Computed values

LiTiPd₆ in Fm3̄m was studied in DFT-PBEsol, where its line resistivity at 8 nm linewidth and 300 K (square cross-section) equals 30.3 micro-ohm cm. MgBeGe₂As₄ in I4̄ was studied in r2SCAN+rVV10, where its shear modulus G equals 39 GPa and its modulus of elasticity equals 99 GPa.